Calculated properties

(110)-oriented Ta3Ru2Al surface in P4/mmm, 8.4 Å film / HSE06 (remark: doubtful: it includes the strain energy of another functional's geometry) / surface energy σ 2.31 J/m^2
YScMn2CSi2 in Cm, (010) surface, 5.5 Å film / optB88-vdW (remark: doubtful: it includes the strain energy of another functional's geometry) / surface energy σ 2.33 J/m^2
MgPt2Al in I4/mmm, neutral V_{Pt}, 32-atom cell, from the pure elements / HSE06 (remark: doubtful: it includes the strain energy of another functional's geometry) / energy of formation 2.44 eV
(11-20)-oriented Co2BiO6 surface in P-31m, 4.9 Å film / r2SCAN / magnetic moment 0.34 Bohr magnetons per atom